First-principles data

Q: What does r2SCAN ΔSCF on r2SCAN+rVV10 geometries give for a surface Co atom (bonded to 9 Co, and to O and C of the adsorbate; 0.1 Å above the adsorbate-free surface's top heavy atom) beside the adsorbed product of the step OMe* → O* + CH3* (earlier: OMe is adsorbed alone) on pristine Co(0001) (adsorbed at a surface density of 1.19 × 10¹⁴ per cm²) (remark: its calibration, in a metal, may not carry over; the product may have lower forms; about the mean of a spin-split line)?
A: The BE(Co 2p3/2) relative to the Fermi edge with single-line experimental calibration is 778.37 eV.